Calculated properties

A gain peak (mostly the C-H stretch of CH3 bonded to C; the higher in wavenumber of 2 such) in the infrared difference spectrum (after less before, reacting groups only, field normal to the surface, 20 cm-1 line width) of the step SiH3(NiPr2) → SiH3* + NiPr2* on bare Mo(110) surface (computational cell 1.1 nm² in area) was studied in r2SCAN+rVV10 (remark: not checked against measurements; the product may have lower forms), where its per-cell gain in infrared absorption intensity, given as that of one equally tall line equals 18 km/mol. Within PBEsol on r2SCAN geometries, Pt substituted at the Ta position in non-crystalline Ta75Si25 (site average) (remark: not checked against measurements; a learned potential made the glass) is found to have a substitutional defect formation energy (bulk Pt and bulk Ta reservoirs) of -1.08 eV.